Simulation summary

vdW-DF-cx predicts that Zr6CN5 (P-31m, no. 162) has a DOS within ~0.4 eV of E_F of 0.273 states/eV per atom. DFT-PBEsol gives titanium disilicide (P2_1/m, no. 11) a DOS within ~0.4 eV of E_F of 0.285 states/eV per atom and an ω_max(Γ) of the simulation cell of 465.4 cm-1. DFT (LDA) predicts that Mg2TiPb (C2/m, no. 12) has a DOS within ~0.4 eV of E_F of 0.710 states/eV per atom. DFT-PBEsol predicts that Al6BSb7 (R3m, no. 160) has a DOS within ~0.4 eV of E_F of 0.061 states/eV per atom, a G_VRH of 29.88 GPa, a Hill-averaged Young's modulus of 76.26 GPa, a stiffness matrix element C11 of 97.43 GPa, a stiffness matrix element C12 of 36.03 GPa and a stiffness matrix element C13 of 31.95 GPa. DFT-HSE06 gives Ti5TaAl2C4 (P3m1, no. 156) a DOS within ~0.4 eV of E_F of 0.247 states/eV per atom. r²SCAN+SOC predicts that NbAu (P4/mmm, no. 123) has a DOS within ~0.4 eV of E_F of 0.793 states/eV per atom. DFT-r2SCAN predicts that Cu3InGa2Te6 (Cm, no. 8) has a DOS within ~0.4 eV of E_F of 0.155 states/eV per atom, a G_VRH of 21.30 GPa, a Hill-averaged Young's modulus of 56.02 GPa, an ω_max(Γ) of the simulation cell of 229.4 cm-1, a mixing energy relative to CuGaTe2 and CuInTe2 in the R3m structure of 0.225 meV/atom and a ν_H of 0.315. HSEsol+SOC predicts that Pb2CGe (P3m1, no. 156) has a DOS within ~0.4 eV of E_F of 0.174 states/eV per atom. DFT-PBEsol gives Mg3Pt6CoNi2 (C2/m) a DOS within ~0.4 eV of E_F of 0.840 states/eV per atom, a spin polarization ratio near the Fermi energy of -32.00 % and a highest spin magnetic moment among all atomic sites of 1.865 Bohr magnetons. OFR2 gives Co3Al (Pm-3m, no. 221) a DOS within ~0.4 eV of E_F of 1.095 states/eV per atom, a spin polarization ratio near the Fermi energy of -74.54 % and a highest spin magnetic moment among all atomic sites of 1.375 Bohr magnetons. r²SCAN+SOC gives BaMg2InGa (Fmm2, no. 42) a DOS within ~0.4 eV of E_F of 0.514 states/eV per atom. SCAN predicts that Ga3AlN3As (Pm, no. 6) has a DOS within ~0.4 eV of E_F of 0.048 states/eV per atom. DFT-HSE06 gives Zr3ZnIn2 (P4/mmm, no. 123) a DOS within ~0.4 eV of E_F of 0.563 states/eV per atom. optPBE-vdW predicts that Ba2Br5 (Ibam, no. 72) has a DOS within ~0.4 eV of E_F of 0.235 states/eV per atom. DFT-PBEsol gives Fe4CoNiB4 (C2/m, no. 12) a DOS within ~0.4 eV of E_F of 0.899 states/eV per atom, a spin polarization ratio near the Fermi energy of -48.81 %, a G_VRH of 131.2 GPa, a Hill-averaged Young's modulus of 337.4 GPa, an ω_max(Γ) of the simulation cell of 801.7 cm-1 and a highest spin magnetic moment among all atomic sites of 1.471 Bohr magnetons. DFT-PBEsol gives Sr6Ag3AlSn2 (C2, no. 5) (+2% uniaxial strain along [001], other dimensions held) a DOS within ~0.4 eV of E_F of 0.704 states/eV per atom, an energy relative to the unstrained structure of 2.357 meV/atom and a tension-positive uniaxial stress of 1.134 GPa.